Computed values

Within DFT-PBEsol, the band of the Si-O stretch of O bonded to Ru and Si (one mode per cell) at the reacting site before the step O-Ru(C5H5)* + HCOOH → O-Ru(O2CH)* + CpH (earlier: RuCp2 binds at O-H and loses Cp as CpH) on hydroxylated α-cristobalite SiO2(101) (single silanols, 4.9 OH/nm²) (cell area 1.6 nm²) (remark: not checked against measurements) is found to have an infrared band strength per cell for out-of-plane polarisation of 310 km/mol.